Computed values

Calculations on In$_{2}$Bi$_{4}$S$_{9}$ (P-3c1) with r2SCAN+rVV10 yield an effective mass of conduction electrons within the a–b plane of 0.23 m_0 and an electron effective mass along c of 0.72 m_0.
Calculations on monoclinic Ca2ErPaSb4 (P2/m) with r2SCAN+rVV10 yield an electron effective mass along a direction 3° from [101] of 0.33 m_0, an electron m* (∥ b) of 0.35 m_0 and an electron effective mass along a direction 4° from [10−1] of 1.8 m_0.
Calculations on Sn$_{2}$Rb$_{2}$SeS$_{2}$ (C2/m) with r2SCAN+rVV10 yield a m$_{e}$* at 4° from a of 0.67 m_0, an electron m* (∥ b) of 0.96 m_0 and an electron effective mass m$_{e}$* at 4° from the (001) normal of 2.4 m_0.
Calculations on C$_{20}$H$_{12}$N$_{2}$O$_{4}$Pb (P-1) with r2SCAN+rVV10 yield a m$_{e}$* at 6° from a of 1.8 m_0 and an electron effective mass along a direction 19° from [1−10] of 5.8 m_0.
Calculations on TiZnSr$_{2}$S$_{5}$ (Cmc2$_{1}$) with r2SCAN yield an electron effective mass m$_{e}$* along the a direction of 0.34 m_0 and an electron effective mass along c of 3.4 m_0.
With r2SCAN+rVV10, we obtain for MgEuRb$_{2}$Sb$_{2}$ (P-4m2) an effective mass of conduction electrons within the a–b plane of 0.29 m_0 and an electron effective mass along c of 0.39 m_0.
Calculations on Ti$_{5}$Mn$_{3}$Ca$_{3}$Sr$_{5}$O$_{24}$ (P1) with r2SCAN+U yield an effective mass m$_{n}$* for electrons 11° away from the c axis of 0.37 m_0, a m$_{e}$* at 11° from the (010) plane normal of 0.38 m_0 and an electron effective mass m$_{e}$* along the a direction of 23 m_0.
With r2SCAN+rVV10, we obtain for SnCdAg$_{2}$Br$_{6}$ (R3) an effective mass of conduction electrons within the a–b plane of 1.2 m_0 and an electron effective mass along c of 0.79 m_0.
With r2SCAN+rVV10, we obtain for ordered Cs$_{0.5}$K$_{0.5}$CaSb (P4mm) an effective mass of conduction electrons within the a–b plane of 0.86 m_0 and an electron effective mass along c of 0.51 m_0.
Calculations on NaZn$_{2}$HP$_{2}$O$_{8}$ (P-1) with r2SCAN yield an electron effective mass along a direction 7° from [110] of 0.50 m_0, an electron effective mass along a direction 25° from [1−10] of 0.51 m_0 and an electron effective mass m$_{e}$* at 10° from the (001) normal of 0.55 m_0.
Calculations on PuKRbO$_{4}$ (Cmcm) with r2SCAN yield an electron effective mass m$_{e}$* along the a direction of 1.3 m_0 and an electron effective mass along c of 2.8 m_0.
Calculations on C$_{10}$H$_{10}$AuCl$_{5}$N$_{2}$ (Ibam) with r2SCAN+rVV10 yield an electron m* (∥ b) of 0.92 m_0 and an electron effective mass m$_{e}$* along the a direction of 2.6 m_0.